Computed values

DFT-r2SCAN predicts that HfZrPd₂Ag₂In₂ (P4̄m2, #115) has a Fermi-level density of states of 0.36 per eV per atom.